DFT results

Crystal  Space group  Functional  Remark  Ratio of bulk modulus to shear modulus  Compressional wave velocity [km/s]  Shear wave velocity [km/s]  Average speed of sound [km/s]  T<sub>D</sub> [K]  Minimum phonon thermal conductivity [W/(m K)]
tetragonal Al<sub>3</sub>ZnAu<sub>4</sub>Sr<sub>2</sub>  P-4m2  DFT-r2SCAN  metallic, and in good metals electrons carry most of the heat  3.55  3.57  1.61  1.82  196  0.49
monoclinic Sn<sub>2</sub>Hg<sub>3</sub>Rb<sub>2</sub>S<sub>8</sub>  P2<sub>1</sub>/c  r²SCAN+rVV10  -  2.23  2.59  1.37  1.53  148  0.31
orthorhombic CdHgTe<sub>2</sub>  Pmn2<sub>1</sub>  r²SCAN+rVV10  -  3.30  2.96  1.38  1.55  142  0.30
tetragonal Ga<sub>2</sub>CuTe<sub>4</sub>  I-42m  r²SCAN+rVV10  metallic, and in good metals electrons carry most of the heat  2.28  3.24  1.70  1.90  185  0.39
SrPdZn2  Cmcm  DFT-r2SCAN  metallic, and in good metals electrons carry most of the heat  2.50  3.37  1.72  1.93  206  0.49
monoclinic barium selenate  P2<sub>1</sub>/c  DFT-r2SCAN  -  2.21  4.23  2.25  2.51  293  0.75
tetragonal Mn<sub>2</sub>Nd<sub>2</sub>BaO<sub>7</sub>  I4/mmm  r²SCAN+U  metallic, and in good metals electrons carry most of the heat  2.02  6.19  3.38  3.77  477  1.3
cubic ZnNi<sub>2</sub>Ta  Fm-3m  DFT-r2SCAN  metallic, and in good metals electrons carry most of the heat  3.66  4.92  2.20  2.48  316  0.95